First-principles data

Compound & Space group & Case & Functional & Mean Fermi velocity [×10⁵ m/s] \\
\hline
Ir1 Lu1 Sn1 & P-62m, #189 & r2SCAN-relaxed structure & DFT (PBEsol) & 4.65 \\
La1 Ni2 Sn2 & P4/nmm, #129 & r2SCAN-relaxed structure & LAK & 5.16 \\